crystal	case	functional	remark	result
α-quartz SiO2	P_Si–P_Si, charge +1, spin 1/2, about C1 symmetry, nucleus: O with 1 P at 1.60 Å and 1 Si at 1.64 Å, 1.6 Å from the atom with the most spin	HSE06 hybrid DFT	this charge is never the stable one	l = 1 component of the spin population in the atom's PAW sphere 0.116 electrons
cubic diamond (C)	V_C, net spin 3 μB at charge -1 and 2 μB at charge -2	HSE06 hybrid DFT	-	ΔQ (-1/-2) 0.35 amu^½ Å; largest shift in atomic position between the relaxed -1 and -2 charge states 0.03 Å
hydrogenated amorphous silicon carbonitride (a-SiCN:H, 21 at.% H, Si46N32C26H28 cell)	one CO molecule, at one cell's bottleneck, centred 1.66 Å from the nearest atom of the undisturbed glass, closest contact C to H 1.96 Å	transition-state theory on r2SCAN+rVV10	not checked against measurements; the glass is a bond-switching model; for the intact gas, which may also react with the glass; the gas reacts beyond the saddle; uncertain by an order of magnitude or more; a real film may be far more permeable	log10 P at 25 °C for that cell (dilute-gas permeability P in mol/(m·s·Pa)) -40.3; log10 P at 200 °C for that cell (dilute-gas permeability P in mol/(m·s·Pa)) -31.3; log10 P at 400 °C for that cell (dilute-gas permeability P in mol/(m·s·Pa)) -26.6
Ga-Zn-O in the amorphous phase (Ga:Zn at. ratio 1:5)	O atom (neighbours Zn at 1.95 Å (which has 4 O), Zn at 2.00 Å (4 O), Zn at 2.02 Å (4 O), Zn at 2.11 Å (3 O); 2.23 Å from the defect) at an O vacancy (charge +1; the missing O was bonded to 4 Zn; nearest metals Zn at 1.8 Å, Zn at 2.1 Å, Zn at 2.3 Å, Zn at 2.5 Å and Zn at 3.4 Å)	LAK on r2SCAN geometries	a learned potential made the glass; this form is never the stable one in HSE06	s-projected atomic spin population (PAW sphere) 0.007 electrons; p contribution to the atom's net spin in its projector augmented-wave (PAW) sphere 0.041 electrons